DFT results

| Compound | Space group | System | Theory | Remark | Result |
|---|---|---|---|---|---|
| solid Nb(dmamp)2(NtBu)Cl | - | molecular crystal, space group P21/c, 4 formula units per primitive cell, hypothetical packing copied from the Ta analogue | rev-vdW-DF2 | - | minimum intermolecular Nb–C distance 4.11 Å |
| Si | #227 | Ga_Si at the ESF on the (111) plane, charge 0, carrier retained (heavily doped case), bulk site taken as zero | r²SCAN (VASP) | not checked against measurements | E_seg (cubic stacking, 1.2 Å from the fault midplane) -0.070 eV; relative energy of the site with local hexagonal stacking at a distance of 2.0 Å from the middle of the fault -0.086 eV; relative energy of the site with local hexagonal stacking at a distance of 4.3 Å from the middle of the fault -0.078 eV; E_seg (cubic stacking, 5.1 Å from the fault midplane) -0.056 eV; E_seg (cubic stacking, 13.8 Å from the fault midplane) 0.000 eV |
| α-cristobalite SiO2(101) with 4.9 Si-CH3 per nm² | - | F atom (in F2N; bonded to N; one of 2 alike) of reacted NF3 (split into CH3F2N (with CH3 from the slab, with no bond to the surface) and F (on Si)), coverage 0.61 per nm² | HSE06 ΔSCF on r²SCAN+rVV10 geometries | its lab check passed, but had no case like this; other products may be lower | F 1s binding energy (referenced to the vacuum level of the adsorbate-free surface, calibrated to one measured line) 691.97 eV |
| surface-hydroxylated m-HfO2(-111) (2.3 OH_t and 2.3 OH_br per nm²) | - | surface Hf atom (bonded to 6 O and H; 1.6 Å below the adsorbate-free surface's top heavy atom) beside intact adsorbed SiHMe3, θ = 0.76 nm⁻² | HSE06 ΔSCF on r²SCAN+rVV10 geometries | its lab check passed, but had no case like this; its calibration, in a metal, may not carry over; less sure for a transition metal in a compound | Hf 4f7/2 binding energy (referenced to the vacuum level of the adsorbate-free surface, calibrated to one measured line) 21.53 eV |
| wurtzite ZnO | - | N interstitial, charge +1, Cs symmetry, local vibrational mode: the 2nd highest of 2, mostly of atoms other than the defect's N, in a phonon gap | r2SCAN | - | squared amplitude of the normalised mass-weighted eigenvector on one O atom at a distance of 1.26 Å from the defect N 0.76 |
| gas-phase reaction SbF3 → SbF2 + F | - | - | a collision-limit estimate on CCSD(T)//PBE0-D3(BJ) | not checked against measurements | common logarithm of an upper bound on the high-pressure-limit rate constant in s⁻¹ at 200 °C -35.8; common logarithm of an upper bound on the high-pressure-limit rate constant in s⁻¹ at 300 °C -26.5; common logarithm of an upper bound on the high-pressure-limit rate constant in s⁻¹ at 400 °C -20.0 |
| BN | #216 | extrinsic Frank partial, Burgers vector b = 1/3⟨111⟩, dislocation line ∥ ⟨110⟩, stacking fault plane (111), most stable core found, periodic dipole array, core–core distance 12 Å | dielectric-dependent r²SCAN hybrid on r²SCAN geometries | not checked against measurements; the cell has little or no gap, so it may not be converged | total energy per unit length of dislocation line, E_core + E_el + E_SF, B/N core average 4.147 eV/Å |
| H-occupied O vacancy in amorphous In-Zn oxide with In:Zn = 1:5 | - | -1 charge state, H coordinated to one Zn (1.85 Å) and two In (1.87, 2.45 Å), nearest O 2.57 Å from H | r2SCAN | a learned potential made the glass; this method's wavenumbers just missed their lab check | highest harmonic vibrational frequency of H 1396 1/cm; Q_B(H) -0.49 e |
| L12 LuAl3 | #221 | at the r2SCAN equilibrium geometry | PBEsol | - | average Fermi velocity 9.48 ×10⁵ m/s |
| gas-phase insertion pathway from TaCl5 + SiCl2 to Ta(SiCl3)Cl4 | - | - | CCSD(T)//ωB97X-D3(BJ) | the same calculation in ωB97M-V missed its lab check on transition metals' reaction enthalpies | ΔH_rxn at 298 K -111.8 kJ/mol |
| reaction Ir(Me-amd)(CO)2* + H* → Ir(CO)2* + HMe-amd* on Si-terminated IrSi(011) (axes b < a < c) | - | HMe-amd: N,N'-dimethylacetamidine, Me-amd: N,N'-dimethylacetamidinate | RPBE//rev-vdW-DF2 | - | ΔE‡ from the separately adsorbed reactants 0.43 eV |
| the aqueous reaction H2O2 + Ta(O)(OH)2(NHTa(O)(OH)2) → Ta(O)(OH)2(NH2) + Ta(O)(OH)2(OOH) | - | undissociated molecules at 1 mol/L in pure water, no explicit solvent | r²SCAN-D4/SMD//B3LYP-D4 | checked against only a few measurements | ΔG at 25 °C -38.7 kJ/mol |
| dissociative attachment of a free electron to CHBr (gas phase, products CBr⁻ and H) | - | - | B2GP-PLYP-D3(BJ)//ωB97X-D3(BJ) | not checked against measurements; a ground state's spin is unsure | thermochemical threshold at 0 K 1.86 eV |
| amorphous 1:1:2 indium-gallium-zinc oxide | - | O atom (neighbours Ga at 1.92 Å (which has 5 O), Zn at 2.04 Å (4 O), Zn at 2.14 Å (4 O), In at 2.19 Å (6 O); 2.29 Å from the defect) at an O vacancy holding one H (charge +1; as H on metal; the missing O was bonded to 1 In, 1 Ga and 2 Zn; nearest metals Zn at 1.6 Å, In at 2.0 Å, Ga at 2.5 Å, Zn at 3.1 Å and Zn at 3.3 Å) | HSE06 ΔSCF on r²SCAN geometries | not checked against measurements; a learned potential made the glass; includes a lasting rearrangement of the glass; without the cell's charged background, about 0.2 eV higher per unit of positive charge | E_B(O 1s) − ⟨E_B(O 1s, defect-free film)⟩ -0.02 eV |
| C2H6(g) + e⁻ → CH3⁻(g) + CH3(g) | - | parent molecule: ethane | B2GP-PLYP-D3(BJ)//ωB97X-D3(BJ) | not checked against measurements | thermochemical threshold at 0 K 3.75 eV |
| a-Al2O3 slab with 7.2 surface OH per nm² | - | reaction Ru(tmm)(CO)3 → Ru(tmm)(CO)2* + CO (Ru(tmm)(CO)3 = tricarbonyl(trimethylenemethane)ruthenium) at a full inhibitor layer of bis(dimethylamino)dimethylsilane (bound by SiMe2(NMe2)2 + H* → SiC4H12N* + C2H7N; 1.8 per nm²), 1.11 nm² slab cell, gas phase at 10 Pa | transition-state theory on HSE06-D3(BJ)//r²SCAN+rVV10 | not checked against measurements; from a constrained structure, not a true saddle; one patch of a glass that a learned potential made; the slab has a lower form; with estimated vibrations | log10 of the first-order rate constant for reaction of the adsorbed species, in s⁻¹, at 250 °C -11.6 |
| the gas-phase dissociative ionization e⁻ + C2HF3 → CHF=CF⁺ + F + 2 e⁻ | - | parent molecule: trifluoroethylene | B2GP-PLYP-D3(BJ)//ωB97X-D3(BJ) | this method's mean absolute error is over its lab check's limit; a ground state's spin is unsure | thermochemical threshold at 0 K 15.20 eV |
| reaction of OH⁻(aq) with the low-k SiOCH model cluster Si(OH)2F-CH3 that cleaves the Si–C bond | - | with 3 extra explicit water molecules and 1 M etchant, via an associative route | ωB97M-V/C-PCM//B3LYP-D4 | this method missed its lab check; the change with temperature is unreliable | log10 k (Eyring, per bond, k in s⁻¹, 80 °C, 1 M etchant) -6.9 |
| amorphous TiO2 with 4.1 OH per nm² | - | reaction [C4H10O3P]H* + HfCl4 → [C4H10O3P]HfCl3* + HCl at a full inhibitor layer of butylphosphonic acid (bound by BuPO3H2 + OH* → PC4H10O3* + H2O; 3.4 per nm²), 1.46 nm² cell, gas at 10 Pa | transition-state theory on r²SCAN+rVV10 | not checked against measurements; an unconfirmed saddle; one patch of a glass that a learned potential made; with estimated vibrations | Arrhenius activation energy of the reaction from the adsorbed state at 250 °C 0.91 eV; log10 of the pre-exponential factor for the reaction from the adsorbed state in s⁻¹ at 250 °C 13.1; log10 of the first-order rate constant for reaction of the adsorbed species, in s⁻¹, at 250 °C 4.3; log10 γ (γ = reaction probability per collision) at 250 °C 0.0 |
| freestanding (011)-oriented ZrO2 thin film 8 cation layers thick, cut from the ferroelectric orthorhombic Pca2_1 phase | - | c as the polar axis, negative surface decorated with H⁺ and positive surface with OH⁻, 1 of each per 1×2 cell of area 76 Å² | r²SCAN+rVV10 | not checked against measurements | mean bond distance to the cation for 1-coordinate OH on the positively polarised face 1.95 Å; average Bader charge of OH coordinated to 1 cation on the positively polarized surface -0.64 e |
| gas-phase reaction InH2(NiPr2) → InH2(NHiPr) + propene | - | - | transition-state theory on PBE0-D3(BJ) | not checked against measurements | log10 of the high-pressure-limit rate constant in s⁻¹ at 200 °C -14.7; log10 of the high-pressure-limit rate constant in s⁻¹ at 300 °C -9.7; log10 of the high-pressure-limit rate constant in s⁻¹ at 400 °C -6.2 |
| surface reaction CH3C(CH2)OH_ads → CH3C(CH)OH_ads + H_ads on single-crystal Ir(111) | - | - | harmonic transition-state theory on optB88-vdW//rev-vdW-DF2 | the same calculation in rev-vdW-DF2 missed its lab check on barriers | log10 k_f(200 °C) in s⁻¹ 7.8; log10 k_f(300 °C) in s⁻¹ 8.8; log10 k_f(400 °C) in s⁻¹ 9.5; log10 of the site-normalized backward rate constant in s⁻¹ at unit coverages, 300 °C 7.7; log10 of the probability of reaction per surface impingement from the gas at 300 °C 0.0 |
| antipolar ZrO2 (orthorhombic, Pbca, No. 61) with cation-site occupancies of 6.25% Y and 3.12% Ge and a compensating O-site vacancy fraction of 1.56% | - | zero external stress, random alloy modelled by one Zr29Y2GeO63 SQS | r²SCAN+rVV10 | - | volume/cation 33.79 Å³ |
| the reaction Ru(acac)3* → Ru(acac)2* + acac* on Ru(0001) precovered with 5.0 H per nm² | - | 1.59 nm² cell, acac: acetylacetonate | harmonic transition-state theory on r²SCAN+rVV10//rev-vdW-DF2 | the same calculation in rev-vdW-DF2 missed its lab check on clean surfaces' barriers; the search may have missed a lower arrangement of the layer; any barrier to entering the layer is left out; DFT didn't follow the whole path; may be too fast, as any rise to the separated fragments isn't counted | log10(s_r) at 300 °C, with s_r the reactive sticking coefficient without blocking by the layer 0.0 |